Computed values

Formula; Space group; Theory; Remark; Enthalpy of mixing ΔH_mix from the I-43m end members K3WS4 and Rb3WS4 [meV atom⁻¹]
Rb2KWS4; I-42m; r2SCAN+SOC; doubtful: the cell and its end members may not have kept one structure; 0.356